Simulation summary

ScPdGe (space group #189); r²SCAN; ρ<sub>ph</sub>(300 K) along the best-conducting direction (r2SCAN): 31.65 μΩ·cm; r2SCAN electrical resistivity anisotropy ratio (max/min): 2.17; ρ<sub>ph</sub>(77 K) from Ziman's formula with r2SCAN: 8.94 μΩ·cm; r2SCAN phonon-limited TCR at 300 K: 0.354 % per K; r2SCAN Drude scattering time τ at 300 K: 7.0 fs; plasma energy ħω_p (r2SCAN): 3.75 eV
Pt<sub>4</sub>B<sub>3</sub> (space group #15); r²SCAN; ρ<sub>ph</sub>(300 K) along the best-conducting direction (r2SCAN): 22.99 μΩ·cm
Ti4Ni2As3 (space group Amm2); r²SCAN; ρ<sub>ph</sub>(300 K) along the best-conducting direction (r2SCAN): 78.17 μΩ·cm
Mg<sub>2</sub>ZnAl<sub>3</sub> (space group #166); r²SCAN; ρ<sub>ph</sub>(300 K) along the best-conducting direction (r2SCAN): 7.86 μΩ·cm
Ho<sub>11</sub>Ni<sub>4</sub>Al<sub>9</sub> (space group #65); r²SCAN; ρ<sub>ph</sub>(300 K) along the best-conducting direction (r2SCAN): 25.82 μΩ·cm
Hf<sub>3</sub>GaC<sub>2</sub> (space group #194); r²SCAN; ρ<sub>ph</sub>(300 K) along the best-conducting direction (r2SCAN): 15.47 μΩ·cm; r2SCAN electrical resistivity anisotropy ratio (max/min): 5.42; ρ<sub>ph</sub>(77 K) from Ziman's formula with r2SCAN: 3.88 μΩ·cm; r2SCAN phonon-limited TCR at 300 K: 0.371 % per K; r2SCAN Drude scattering time τ at 300 K: 15.1 fs; plasma energy ħω_p (r2SCAN): 3.90 eV
BaLaSn (space group I4/mmm); r²SCAN; ρ<sub>ph</sub>(300 K) along the best-conducting direction (r2SCAN): 114.34 μΩ·cm; r2SCAN electrical resistivity anisotropy ratio (max/min): 32.23; ρ<sub>ph</sub>(77 K) from Ziman's formula with r2SCAN: 39.58 μΩ·cm; r2SCAN phonon-limited TCR at 300 K: 0.338 % per K; r2SCAN Drude scattering time τ at 300 K: 7.6 fs; plasma energy ħω_p (r2SCAN): 1.96 eV
Pt2In3 (space group P-3m1); r²SCAN; ρ<sub>ph</sub>(300 K) along the best-conducting direction (r2SCAN): 7.73 μΩ·cm